Crystal	Symmetry	Method	Calculated bandgap [eV]
NaLi(BF₄)₂	C2/m	an optimally tuned hybrid	14.97